DFT results

compound; space group; case; method; remark; WF [eV]
(101)-oriented tetragonal VMo4Ge3 surface; I4/mcm, tetragonal; 6.5 Å film; PBEsol; -; 4.38
(110)-oriented tetragonal BaY4In5 surface; P4/mmm, tetragonal; 10.7 Å film; HSE06; -; 3.33
(010)-oriented monoclinic SrFeN2 surface; P2_1/c, monoclinic; 15.3 Å film; LDA; -; 2.49
(11-20)-oriented hexagonal ordered Hf0.5Zr0.5B2 surface; P6/mmm, hexagonal; 4.7 Å film; r2SCAN+SOC; -; 4.06
Pd6SiSb2; P-62m; (10-10) surface, 18.1 Å film; HSE06; -; 4.75
(10-10)-oriented trigonal Ti6In2O surface; P-3m1, trigonal; 10.2 Å film; PBEsol; -; 4.19
(10-10)-oriented trigonal BaLa2Se3 surface; P-3m1, trigonal; 7.5 Å film; HSE06; -; 3.34
(010)-oriented orthorhombic Zr3N2 surface; Immm, orthorhombic; 9.0 Å film; PBEsol; -; 3.15
RhCo2Pt; -; (100) film, about 7 Å thick, with Ni for the outermost Co; r2SCAN; -; 4.93
Heusler HfNi2Al; Fm-3m; (110) surface, 4.3 Å film; HSE12s+SOC; -; 3.94
Pt8Sn; I4/mmm; (001) surface, 4.0 Å film; r2SCAN+SOC; -; 5.39
(10-10)-oriented trigonal Mg6Pt2Ag surface; P-3m1, trigonal; 4.0 Å film; WC; doubtful; 2.56
Sr4Mg3Zn2; -; (110) surface slab, about 8 Å thick (on the ordered crystal's own axes); mBEEF; -; 2.72
calcium-intercalated graphite (CaC6); -; (10-10) face, 5.0 Å film; r2SCAN+D3(BJ); doubtful; 3.37
(10-10)-oriented hexagonal MgRuAs surface; P-62m, hexagonal; 17.3 Å film; LDA; -; 4.43
(010)-oriented monoclinic Sc5TiAs6 surface; C2/m, monoclinic; 11.4 Å film; r2SCAN; -; 3.81
(100)-oriented tetragonal CaLa4N4 surface; I4/m, tetragonal; 8.2 Å film; r2SCAN+SOC; -; 1.94
(11-20)-oriented trigonal Ti3VC2P2 surface; P3m1, trigonal; 4.7 Å film; PBEsol; -; 4.14
(100)-oriented orthorhombic BaSr2Pd2 surface; Cmc2_1, orthorhombic; 8.9 Å film; PBEsol; -; 2.59
V8Cr; I4/mmm; (100) surface, 8.8 Å film; HSE03; -; 3.72
In2Te; C2/m; (001) surface, 12.4 Å film; r2SCAN; doubtful; 4.32
(100)-oriented tetragonal Co2B surface; I4/mcm, tetragonal; 7.4 Å film; PBEsol; -; 4.24
(110)-oriented monoclinic Ag8In2Sn surface; C2/m, monoclinic; 8.1 Å film; LDA; -; 4.54
(101)-oriented tetragonal Pd2Au2Al surface; I4/mmm, tetragonal; 8.6 Å film; PBEsol; -; 4.64